## triclinic CuAgZnSiSTe3 in P1
DFT-r2SCAN results
formation energy: -0.29 eV/atom

## cubic TaIrCu4 in F-43m
PET-OMat-S (machine-learned potential) results
formation energy: -0.12 eV/atom

## orthorhombic RbNaTiO3 in Cmcm
MACE-MPA-0 (machine-learned potential) results
formation energy: -2.57 eV/atom

## monoclinic Hg4SeTe3 in Pm
DFT-PBEsol results
formation energy: -0.15 eV/atom

## tetragonal Ba2Sr2CuPdO4Se2 in I-4m2
DFT-HSE06 results
formation energy: -1.82 eV/atom

## trigonal LaPtAsO6 in P312
vdW-DF-cx results
formation energy: -1.80 eV/atom

## orthorhombic Zr4CN3 in Pmmm
PET-OMAD-S (machine-learned potential) results
formation energy: -1.75 eV/atom

## cubic LiSc3Pd4 in Im-3m
PET-OMAD-S (machine-learned potential) results
formation energy: -0.79 eV/atom